DFT results

## Al(C2H5)Cl* → Al(C2H5)* + Cl* on Al/Co-terminated CoAl(110)
RPBE//rev-vdW-DF2 results
remark: this method puts whole depositions too far uphill
reaction energy (each species adsorbed separately): -0.20 eV

## x = 1.75 composition of a-SiOₓ modeled by Si40O70, reaction Si-Si + H2O → Si-OH + H-Si of one molecule with one Si-Si bond, at one 2.32 Å bond picked for a low transition state and as typical, with the attacked Si bonded to 3 O and 1 Si, and the leaving Si to 3 O and 1 Si at angles of 103°, 111° and 119° to the bond
r²SCAN+rVV10 results
remark: this method missed its lab check on reaction energies; the glass is a bond-switching model; other bonds change too
reaction energy (from the free gas and the empty glass, negative if favourable): -0.48 eV

## amorphous SiO2 with 4.1 × 10¹⁴ Si-CH3 groups/cm², etch step (*O)2Si(CH3)2 + H2O(g) → (*O)Si(CH3)2(OH) + *OH (H2O breaking the Si-O back bond), at the Si atom initially bonded to two O (1.64, 1.65 Å) and two C (1.84, 1.85 Å), 1.64 Å bond cleaved, 1.45 nm² surface cell
r²SCAN+rVV10 results
remark: not checked against measurements; may include the release of crowding strain; one patch of a glass that a learned potential made; one site of one small amorphous model
reaction energy (from the separated reactants to the product): -0.40 eV

## CH3C(C)CCCH3_ad → 2 CH3CC_ad on Ru(10-11)
optB88-vdW//rev-vdW-DF2 results
remark: not checked against measurements
reaction energy (each species adsorbed separately): -0.37 eV

## a-Ta2O5, reaction Ta-O + HF → Ta-F + H-O of one molecule with one Ta-O bond, single reaction site picked for a low TS: breaking bond 2.06 Å, first shell of attacked Ta 5 O, first shell of leaving O 2 Ta, angle at leaving atom 139°
PBE0-D3(BJ) on r²SCAN+rVV10 geometries results
remark: the same calculation in r2SCAN+rVV10 missed its lab check on reaction energies; a learned potential made the glass; other bonds change too; the search is unsure in glasses with a metal; the attacked bond doesn't fully break
reaction energy (from the free gas and the empty glass, negative if favourable): -0.57 eV

## the reaction cyclo[CCCH2CH2CCHCH2CH]* + O* → cyclo[CCCH2CH2CCCH2CH]* + OH* on Ir(111)
rev-vdW-DF2 results
remark: not checked against measurements
reaction energy (each species adsorbed separately): 0.19 eV

## the reaction cyclo[C(CH2CH3)(SiCl)CHCHCHCH]* → (EtCp)* + SiCl* on Ni-terminated δ-Ni2Si(100) (axes b < a < c)
rev-vdW-DF2 results
remark: not checked against measurements
reaction energy (each species adsorbed separately): -0.23 eV

## CH3(ads) → CH2(ads) + H(ads) on ε-TaN(10-11) (N termination)
RPBE//rev-vdW-DF2 results
remark: not checked against measurements
reaction energy (each species adsorbed separately): -0.40 eV

## amorphous Al2SiO5, reaction Si-O + NH3 → Si-NH2 + H-O of one molecule with one Si-O bond, at one 1.66 Å bond picked as typical, with the attacked Si bonded to 4 O, and the leaving O to 1 Si and 2 Al at angles of 106° and 116° to the bond
r²SCAN on r²SCAN+rVV10 geometries results
remark: the same calculation in r2SCAN+rVV10 missed its lab check on reaction energies; a learned potential made the glass; other bonds change too; the search is unsure in glasses with a metal; the attacked bond doesn't fully break
reaction energy (from the free gas and the empty glass, negative if favourable): 1.53 eV

## Al(CH3)Cl(a) → Al(CH3)(a) + Cl(a) on the Al-terminated (100) face of RuAl
RPBE//rev-vdW-DF2 results
remark: this method puts whole depositions too far uphill
reaction energy (each species adsorbed separately): 0.42 eV

## hydroxylated hexagonal La2O3(0001), with 10.0 OH per nm², reaction HfCl4 → HfCl3* + Cl*, 1.20 nm² cell
ωB97M-V//r²SCAN+rVV10 results
remark: not checked against measurements; other bonds change too; the slab has a lower form; the surface has many forms, and lower ones may exist
reaction energy (from the separated reactants to the adsorbed products): -4.25 eV

## dissociation of adsorbed SiClI into SiI* and Cl* on Si-terminated t-MoSi2(112) (tetragonal)
rev-vdW-DF2 results
remark: not checked against measurements; the surface itself rearranges
reaction energy (each species adsorbed separately): -0.31 eV

## loss of one H atom from adsorbed CH3N(C)CH2 to the Ni(111) surface, leaving CH3N(C)CH* and H*
optB88-vdW//rev-vdW-DF2 results
remark: not checked against measurements
reaction energy (each species adsorbed separately): 0.19 eV

## reaction SiH2OC(CH3)(CHC(CH3)(O))* → SiHOC(CH3)(CHC(CH3)(O))* + H* on Ni/Si-terminated NiSi(010) (axes b < a < c)
RPBE//rev-vdW-DF2 results
remark: not checked against measurements
reaction energy (each species adsorbed separately): -0.14 eV

## MoO(OH)I2(ads) → MoOI2(ads) + OH(ads) on Mo(321)
RPBE//rev-vdW-DF2 results
remark: this method puts whole depositions too far uphill; a bond is so stretched that an adsorbate may be little more than its pieces
reaction energy (each species adsorbed separately): -0.74 eV

## anatase TiO2(001) surface hydroxylated with 4.7 singly coordinated (terminal) OH per nm², reaction O-H* + O-Ti(NMe2)3* → (O)2Ti(NMe2)2* + HNMe2 (later ligand exchange; following O-H* + Ti(NMe2)4 → O-Ti(NMe2)3* + HNMe2; the grafted Ti is bonded to one O of the surface), surface supercell of 1.28 nm²
HSE06-D3(BJ)//r²SCAN+rVV10 results
remark: not checked against measurements; may be largely strain
reaction energy (to the separated products): -0.11 eV
reaction energy (to the adsorbed products, before desorption): -0.32 eV
desorption energy of the gaseous product: 0.22 eV

## clean Cu(111), reaction [C2H5S]* + Ru(EtCp)2 → EtCp* + [C2H5S]Ru(EtCp) (Ru(EtCp)2 = bis(ethylcyclopentadienyl)ruthenium) at a full inhibitor layer of ethanethiol (bound by EtSH → C2H5S* + ½ H2; 6.1 per nm²), supercell area of 1.48 nm²
optB88-vdW//r²SCAN+rVV10 results
remark: not checked against measurements; a surface atom is drawn up, over an unknown barrier
reaction energy (from the separated reactants to the separated products): 3.70 eV

## CH3C(O)CHCHCHCH* + O* -> CH2C(O)CHCHCHCH* + OH* on Rh (111)
optB88-vdW//rev-vdW-DF2 results
remark: not checked against measurements
reaction energy (each species adsorbed separately): 0.05 eV

## the reaction Hf(CH3NCH2)(N(CH3)2)* → Hf(N(CH3)2)* + CH3NCH2* on Si-terminated HfSi(210) (axes b < c < a)
RPBE//rev-vdW-DF2 results
remark: this method puts whole depositions too far uphill
reaction energy (each species adsorbed separately): 1.46 eV

## carbon-doped oxide (SiCOH) with two CH3 for every three Si (amorphous Si27C18O45H54 model), reaction Si-O + H2O → Si-OH + H-O of one molecule with one Si-O bond, single reaction site picked for a low TS: breaking bond 1.63 Å, first shell of attacked Si 4 O, first shell of leaving O 2 Si, angle at leaving atom 126°
r²SCAN on r²SCAN+rVV10 geometries results
remark: the same calculation in r2SCAN+rVV10 missed its lab check on reaction energies; the glass is a bond-switching model
reaction energy (from the free gas and the empty glass, negative if favourable): -0.23 eV

## the reaction Ti(N(CH3)2)2* + H* → Ti(N(CH3)2)* + HN(CH3)2* on Si/Ti-terminated Ti5Si3(0001)
r²SCAN+rVV10//rev-vdW-DF2 results
remark: this method puts whole depositions too far uphill; run without spin, with rev-vdW-DF2's change with spin added; the program warned about an electronic state
reaction energy (each species adsorbed separately): 1.68 eV

## clean W(110), reaction SiMe3(NHSiMe3) → SiMe3* + NHSiMe3* (SiMe3(NHSiMe3) = hexamethyldisilazane), supercell area of 1.13 nm²
r²SCAN+rVV10 results
remark: not checked against measurements
reaction energy (from the separated reactants to the adsorbed products): -2.54 eV

## H scission step AlH2(N(CH3)3)* → AlH(N(CH3)3)* + H* on the Al/Sc termination of Al3Sc(111)
optB88-vdW//rev-vdW-DF2 results
remark: this method puts whole depositions too far uphill
reaction energy (each species adsorbed separately): 0.01 eV

## β-Si3N4(0001) slab carrying 6.0 OH and 6.0 NH surface groups per nm², reaction O-[C4H12NSi]* + MoO2Cl2 → O-MoOCl2(O[C4H12NSi])* at a full inhibitor layer of bis(dimethylamino)dimethylsilane (bound by SiMe2(NMe2)2 + H* → SiC4H12N* + C2H7N; 2.0 per nm²), supercell area of 1.50 nm²
HSE06-D3(BJ)//r²SCAN+rVV10 results
remark: not checked against measurements; the slab has a lower form
reaction energy (from the separated reactants to the adsorbed products): -0.62 eV